{"formula": "non-crystalline InGaZnO4", "case": "Ga atom (bonded to 4 O; 3.08 Å from the defect) at interstitial H (charge -1; as a hydroxyl; nearest metals Zn at 2.2 Å, Ga at 2.4 Å, Ga at 2.6 Å, In at 2.7 Å and Ga at 3.1 Å)", "xc": "LAK on r²SCAN geometries", "remark": "such values missed their lab check; a learned potential made the glass; the structure isn't a minimum in HSE06; metals trap two of the electrons, and in HSE06 such forms are almost never as stable as charge +1; includes a lasting rearrangement of the glass", "NQCC C_Q for Ga-71 [MHz]": -15.2}
{"formula": "amorphous Ga2O3", "case": "Ga atom (neighbours O at 1.87, 1.88 and 1.97 Å; H at 1.57 Å; nearest metal Ga at 3.07 Å; 1.57 Å from the defect) at interstitial H (charge -1; as H on metal; nearest metals Ga at 1.6 Å, Ga at 2.2 Å, Ga at 2.5 Å, Ga at 2.6 Å and Ga at 3.2 Å)", "xc": "HSE06 on r²SCAN geometries", "remark": "such values missed their lab check; a learned potential made the glass; usually not the lowest form at this charge; includes a lasting rearrangement of the glass", "NQCC C_Q for Ga-71 [MHz]": 25.5, "EFG tensor asymmetry": 0.06}